{"compound": "La6GeTe3S2", "space_group": "No. 12", "system": "(010) facet, 12.9 Å film", "method": "HSE", "remark": "doubtful: it includes the strain energy of another functional's geometry", "surface energy [J/m2]": 0.78}